FePd3Al4 [P4/mmm] by SevenNet-0 (machine-learned potential) → heat of formation -0.79 eV atom⁻¹
IrRh2Zn [Cmmm] by hybrid DFT (HSE06) → lowest q = 0 optical phonon frequency ν_opt (minus sign if imaginary) 68.07 cm-1
Sr4SeTe3 [Cmmm] by CAM-B3LYP → theoretical direct band gap 5.243 eV, arithmetic mean of the Voigt and Reuss shear moduli 24.13 GPa, Hill Young's modulus E_H 59.32 GPa, Poisson's ratio (Voigt–Reuss–Hill average) 0.229, longitudinal sound velocity v_l (polycrystalline) 3.851 km s⁻¹, polycrystalline transverse sound velocity 2.283 km s⁻¹
K3AgBr3I [Cm] by DFT (PBEsol) → lowest q = 0 optical phonon frequency ν_opt (minus sign if imaginary) 31.82 cm-1, mean clamped-ion dielectric constant 3.117, long-wavelength refractive index n_∞ averaged over polarisation directions 1.766
HfZr2Cu [P4/mmm] by optB88-vdW → mean atomic volume 19.8 Å^3/atom
InGaO3 [Cmc2_1], uniaxial strain ε = -1.5% along [100] by r2SCAN+D4 → theoretical direct band gap 2.365 eV [measured: unstrained InGaO3 (β-Ga2O3 type, C2/m): band gap = 3.3 eV (approximate)]
La2PtPdP2 [P-6m2] by SevenNet-l3i5 (machine-learned potential) → C44 35.98 GPa, Poisson's ratio (Voigt–Reuss–Hill average) 0.349, longitudinal sound velocity v_l (polycrystalline) 4.336 km s⁻¹, polycrystalline transverse sound velocity 2.091 km s⁻¹, Θ_D (elastic) 252.2 K
PdSn [P2_13] by hybrid DFT (HSE06) → theoretical bandgap 0.00 eV [measured: PdSn (B31, Pnma): band gap = 0 eV (a metal, no gap)]
RbLiTeF6 [P312] by DFT (PBEsol) → average electron effective mass 1.28 m₀
CdHg4S2Se3 [R3m] by DFT (PBEsol) → arithmetic mean of the Voigt and Reuss shear moduli 14.80 GPa, Hill Young's modulus E_H 40.73 GPa, C11 79.56 GPa, C12 44.15 GPa, C13 39.50 GPa, C33 85.86 GPa
ZrMoIr6 [P4/mmm] by DFT (r2SCAN) → mean atomic volume 14.9 Å^3/atom
YAg [P63/mmc] by DFT-LDA (remark: without LO-TO splitting) → maximum zone-center phonon frequency (no LO-TO splitting) 153 cm-1
WMo2Ta [P4/mmm] by DFT (PBEsol) → bulk modulus B 275 GPa
Zr2Nb4C3 [P-3m1] by PET-OMAD-S (machine-learned potential) → mean atomic volume 14.7 Å^3/atom
NbVW2 [Fm-3m] by DFT (r2SCAN) → intrinsic resistivity at 300 K 7.4 μΩ-cm
K2LiScI2Br4 [I4/m] by DFT (r2SCAN) (remark: doubtful) → average electron effective mass 2.70 m₀